First-principles data

Formula	System	Theory	Remark	Result
reduced-density amorphous InGaZnO4 (ρ = 5.53 g cm⁻³)	O atom (bonded to 1 In, 1 Ga and 1 Zn; 2.48 Å from the defect) at interstitial H (charge -1; as H on metal; nearest metals Ga at 1.7 Å, Ga at 2.0 Å, Zn at 2.9 Å, Ga at 2.9 Å and Ga at 3.4 Å)	LAK on r2SCAN geometries	such values missed their lab check; a learned potential made the glass; usually not the lowest form at this charge; includes a lasting rearrangement of the glass	quadrupole coupling C_Q of ¹⁷O 3.67 MHz
amorphous In2O3	O atom (bonded to 3 In at 2.07 to 2.22 Å), defect-free, quenched sample 3	r2SCAN with semicore states	such values missed their lab check; a learned potential made the glass	quadrupole coupling C_Q of ¹⁷O 3.98 MHz
In-Ga-Zn oxide (amorphous, 10:1:1 metal atomic ratio)	O atom (bonded to 4 In at 2.20 to 2.44 Å), defect-free, melt-quenched sample 2	r2SCAN with semicore states	such values missed their lab check; a learned potential made the glass; the sign means little, as η is near 1	quadrupole coupling C_Q of ¹⁷O 2.63 MHz
In-Ga-Zn oxide (amorphous, 1:1:4 metal atomic ratio)	O atom (bonded to 4 Zn; to 1 In and 3 Zn without the defect; 3.55 Å from the defect) at an O vacancy holding one H (charge +1; as H on metal; the missing O was bonded to 4 Zn; nearest metals Zn at 2.0 Å, Zn at 2.0 Å, Zn at 2.0 Å, Zn at 3.0 Å and Zn at 3.4 Å)	r²SCAN	such values missed their lab check; a learned potential made the glass	quadrupole coupling C_Q of ¹⁷O -1.47 MHz; field-gradient asymmetry η 0.61
In-Ga-Zn oxide (amorphous, 1:3:2 metal atomic ratio)	O atom (bonded to 2 In, 1 Ga and 1 Zn at 1.87 to 2.40 Å), defect-free, melt-quenched sample 3	r²SCAN	such values missed their lab check; a learned potential made the glass	quadrupole coupling C_Q of ¹⁷O -2.26 MHz; field-gradient asymmetry η 0.70
In-Ga-Zn oxide (amorphous, 2:2:1 metal atomic ratio)	O atom (bonded to 2 In, 1 Ga and 1 Zn; 3.99 Å from the defect) at interstitial H (charge -1; as H on metal; nearest metals Zn at 1.9 Å, In at 1.9 Å, In at 2.1 Å, In at 3.2 Å and In at 3.3 Å)	HSE06 on r2SCAN geometries	such values missed their lab check; a learned potential made the glass; usually not the lowest form at this charge	quadrupole coupling C_Q of ¹⁷O -3.10 MHz
In-Ga-Zn oxide (amorphous, 1:1:2 metal atomic ratio)	O atom (neighbours Zn at 1.97 Å (which has 4 O), Zn at 2.01 Å (3 O), Zn at 2.03 Å (4 O), In at 2.17 Å (6 O); 3.1 Å from the defect) at an O vacancy (charge 0; the missing O was bonded to 1 Ga and 2 Zn; nearest metals Ga at 1.5 Å, Zn at 1.6 Å, Zn at 2.0 Å, Zn at 3.5 Å and Zn at 3.6 Å)	LAK on r2SCAN geometries	such values missed their lab check; a learned potential made the glass	quadrupole coupling C_Q of ¹⁷O 1.65 MHz; field-gradient asymmetry η 0.82
amorphous In-Ga-Zn oxide (In:Ga:Zn = 5:1:3)	O atom (bonded to 2 In and 2 Zn; to 1 In and 2 Zn without the defect; 2.61 Å from the defect) at an O vacancy holding one H (charge +1; as H on metal; the missing O was bonded to 3 In and 1 Zn; nearest metals Zn at 1.6 Å, In at 2.1 Å, In at 2.6 Å, Zn at 3.0 Å and In at 3.0 Å)	HSE06 on r2SCAN geometries	such values missed their lab check; a learned potential made the glass	quadrupole coupling C_Q of ¹⁷O -2.30 MHz
In-Ga-Zn oxide (amorphous, 1:3:6 metal atomic ratio)	O atom (bonded to 2 Ga and 1 Zn; 3.44 Å from the defect) at an O vacancy holding one H (charge +1; as H on metal; the missing O was bonded to 1 In and 2 Zn; nearest metals Zn at 1.9 Å, In at 2.1 Å, Zn at 2.4 Å, Zn at 3.0 Å and Zn at 3.0 Å)	LAK on r2SCAN geometries	such values missed their lab check; a learned potential made the glass	quadrupole coupling C_Q of ¹⁷O 5.10 MHz
amorphous In-Zn mixed oxide with a molar In-to-Zn ratio of 2:1	O atom (bonded to 3 In; 2.48 Å from the defect) at an O vacancy holding two H (charge +2; as one H on metal and a hydroxyl; the missing O was bonded to 2 In and 2 Zn; nearest metals In at 2.0 Å, Zn at 2.1 Å, In at 2.7 Å, Zn at 3.3 Å and Zn at 3.4 Å)	LAK on r2SCAN geometries	such values missed their lab check; a learned potential made the glass	quadrupole coupling C_Q of ¹⁷O 4.12 MHz
In-Ga-Zn oxide (amorphous, 2:1:3 metal atomic ratio)	O atom (bonded to 1 In and 3 Zn; 2.83 Å from the defect) at an O vacancy (charge 0; the missing O was bonded to 2 In and 1 Zn; nearest metals Zn at 1.7 Å, In at 1.9 Å, In at 2.1 Å, In at 3.3 Å and Zn at 3.5 Å)	HSE06 on r2SCAN geometries	such values missed their lab check; a learned potential made the glass; it may ionize in a larger cell	quadrupole coupling C_Q of ¹⁷O 1.93 MHz
amorphous In-Ga mixed oxide with a molar In-to-Ga ratio of 2:1	O atom (bonded to 1 In and 2 Ga; to 1 In and 3 Ga without the defect; 3.83 Å from the defect) at interstitial H (charge -1; as H on metal; nearest metals In at 1.9 Å, Ga at 2.4 Å, In at 2.6 Å, Ga at 2.9 Å and In at 3.0 Å)	HSE06 on r2SCAN geometries	such values missed their lab check; a learned potential made the glass; usually not the lowest form at this charge	quadrupole coupling C_Q of ¹⁷O -2.90 MHz
amorphous Ga-Zn oxide (Ga:Zn = 2:1)	O atom (bonded to 4 Ga; to 2 Ga without the defect; 3.82 Å from the defect) at an O vacancy holding two H (charge 0; as two H on metals; the missing O was bonded to 3 Ga; nearest metals Ga at 1.6 Å, Ga at 2.2 Å, Ga at 3.1 Å, Zn at 3.2 Å and Ga at 3.3 Å)	LAK on r2SCAN geometries	such values missed their lab check; a learned potential made the glass	quadrupole coupling C_Q of ¹⁷O 3.31 MHz
amorphous In-Ga-Zn oxide (In:Ga:Zn = 1:4:1)	O atom (bonded to 3 Ga; 3.08 Å from the defect) at interstitial H (charge -1; as a hydroxyl; nearest metals Ga at 2.4 Å, Ga at 2.5 Å, Ga at 2.9 Å, In at 3.1 Å and Ga at 3.3 Å)	LAK on r2SCAN geometries	such values missed their lab check; a learned potential made the glass; metals trap two of the electrons, and in HSE06 such forms are almost never as stable as charge +1	quadrupole coupling C_Q of ¹⁷O -3.80 MHz
amorphous In-Ga-Zn oxide (In:Ga:Zn = 3:2:1)	O atom (bonded to 2 In, 1 Ga and 1 Zn at 1.91 to 2.18 Å), defect-free, quenched sample 2	r²SCAN	such values missed their lab check; a learned potential made the glass	quadrupole coupling C_Q of ¹⁷O -2.23 MHz; field-gradient asymmetry η 0.50
amorphous In-Zn oxide (In:Zn = 1:1)	O atom (bonded to 3 In and 1 Zn; 3.81 Å from the defect) at an O vacancy (charge +2; the missing O was bonded to 3 In and 1 Zn; nearest metals Zn at 2.1 Å, In at 2.2 Å, In at 2.5 Å, In at 2.7 Å and Zn at 3.4 Å)	r²SCAN	such values missed their lab check; a learned potential made the glass	quadrupole coupling C_Q of ¹⁷O -2.00 MHz; field-gradient asymmetry η 0.41